DFT results

1. TiSi2O6 glass, one Kr atom, at one cell's bottleneck, in a ring of 3 Ti, 4 Si and 7 O atoms, centred 2.19 Å from the nearest atom of the undisturbed glass, closest contact Kr to O 2.66 Å: r²SCAN+rVV10 (remark: not checked against measurements; a learned potential made the glass; counted from a lower form of the glass) diffusion energy barrier ΔE_diff (top of the easiest pathway through the glass, with the lowest-energy site as zero) 1.93 eV